Q: What does transition-state theory on optB88-vdW//r²SCAN+rVV10 give for Mo(CO)6 adsorbed on amorphous Si3N4 with 4.3 F and 4.3 NH per nm² (1.16 nm² cell) (remark: not checked against measurements; one patch of a glass that a learned potential made; the slab has a lower form)?
A: The kB T² d ln k_des/dT for molecular desorption at 250 °C is 0.61 eV, the log10[k_des,mol (s⁻¹)] at 150 °C is 9.5, the log10[k_des,mol (s⁻¹)] at 250 °C is 10.9, the log10[k_des,mol (s⁻¹)] at 350 °C is 11.8 and the log10[k_des,mol (s⁻¹)] at 450 °C is 12.5.

Q: What does transition-state theory on rev-vdW-DF2//r²SCAN+rVV10 give for MoF6 adsorbed on a full inhibitor layer of butanethiol (bound by BuSH → C4H9* + S* + ½ H2; 2.7 per nm²), less one molecule per cell, on bare W(110) slab (A = 1.48 nm² per cell) (remark: not checked against measurements; with estimated vibrations)?
A: The kB T² d ln k_des/dT for molecular desorption at 400 °C is 2.59 eV, the log10[k_des,mol (s⁻¹)] at 250 °C is -8.4, the log10[k_des,mol (s⁻¹)] at 400 °C is -2.8 and the log10[k_des,mol (s⁻¹)] at 550 °C is 0.7.

Task: estimate the transition-state theory on optB88-vdW//r²SCAN+rVV10 result for tricarbonyl(cycloheptatriene)molybdenum adsorbed on a-MoO3 with 4.1 OH/nm² (Mo native oxide model) (A = 1.46 nm² per cell) (remark: not checked against measurements; an electron probably moves on adsorption; one patch of a glass that a learned potential made).
Answer: kB T² d ln k_des/dT for molecular desorption at 250 °C 1.24 eV, log10[k_des,mol (s⁻¹)] at 150 °C 3.4, log10[k_des,mol (s⁻¹)] at 250 °C 6.3, log10[k_des,mol (s⁻¹)] at 350 °C 8.2 and log10[k_des,mol (s⁻¹)] at 450 °C 9.5

Q: What does transition-state theory on HSE06-D3(BJ)//r²SCAN+rVV10 give for Mo(C6H6)2 adsorbed on a full inhibitor layer of bis(dimethylamino)dimethylsilane (bound by SiMe2(NMe2)2 + H* → SiC4H12N* + C2H7N; 2.1 per nm²), less one molecule per cell, on a-SiO2 with a surface OH coverage of 4.1 per nm² (A = 1.45 nm² per cell) (remark: not checked against measurements; a structure isn't fully relaxed; one patch of a glass that a learned potential made; the reference layer relaxed to a lower form; the slab has a lower form; with estimated vibrations)?
A: The kB T² d ln k_des/dT for molecular desorption at 250 °C is 0.68 eV, the log10[k_des,mol (s⁻¹)] at 150 °C is 8.3, the log10[k_des,mol (s⁻¹)] at 250 °C is 9.9 and the log10[k_des,mol (s⁻¹)] at 350 °C is 10.9.

Task: estimate the transition-state theory on optB88-vdW//r²SCAN+rVV10 result for tricarbonyl(trimethylenemethane)ruthenium adsorbed on a full inhibitor layer of ethanol (bound by EtOH → C2H5O* + ½ H2; 4.7 per nm²), less one molecule per cell, on bare Cu(111) slab (A = 1.48 nm² per cell) (remark: not checked against measurements; the inhibitors move aside, over an unknown barrier; with estimated vibrations).
Answer: kB T² d ln k_des/dT for molecular desorption at 250 °C 0.64 eV, log10[k_des,mol (s⁻¹)] at 150 °C 9.9, log10[k_des,mol (s⁻¹)] at 250 °C 11.4 and log10[k_des,mol (s⁻¹)] at 350 °C 12.3

Q: What does transition-state theory on optB88-vdW//r²SCAN+rVV10 give for tricarbonyl(trimethylenemethane)ruthenium adsorbed on a full inhibitor layer of CF3COOH (bound by CF3COOH → C2O2F3* + ½ H2; 5.6 per nm²), less one molecule per cell, on pristine TiN(100) (A = 1.78 nm² per cell) (remark: not checked against measurements; its electronic state is in doubt; with estimated vibrations)?
A: The kB T² d ln k_des/dT for molecular desorption at 250 °C is 0.69 eV, the log10[k_des,mol (s⁻¹)] at 150 °C is 9.3, the log10[k_des,mol (s⁻¹)] at 250 °C is 10.9 and the log10[k_des,mol (s⁻¹)] at 350 °C is 12.0.

Task: estimate the transition-state theory on HSE06-D3(BJ)//r²SCAN+rVV10 result for (cyclopentadienyl)tris(dimethylamido)hafnium adsorbed on a full inhibitor layer of aniline (bound by aniline + OH* → C6H6N* + H2O; 4.2 per nm²), less one molecule per cell, on a-HfO2 with a surface OH coverage of 6.7 per nm² (A = 1.19 nm² per cell) (remark: not checked against measurements; one patch of a glass that a learned potential made; with estimated vibrations).
Answer: kB T² d ln k_des/dT for molecular desorption at 250 °C 0.79 eV, log10[k_des,mol (s⁻¹)] at 150 °C 9.7, log10[k_des,mol (s⁻¹)] at 250 °C 11.5 and log10[k_des,mol (s⁻¹)] at 350 °C 12.7

Task: estimate the transition-state theory on rev-vdW-DF2//r²SCAN+rVV10 result for Mo(CO)6 adsorbed on a full inhibitor layer of ethanol (bound by EtOH + OH* → C2H5O* + H2O; 5.4 per nm²) on a-Al2O3 with a surface OH coverage of 7.2 per nm² (A = 1.11 nm² per cell) (remark: not checked against measurements; one patch of a glass that a learned potential made; the slab has a lower form; with estimated vibrations).
Answer: kB T² d ln k_des/dT for molecular desorption at 250 °C 0.36 eV, log10[k_des,mol (s⁻¹)] at 150 °C 12.1 and log10[k_des,mol (s⁻¹)] at 250 °C 12.9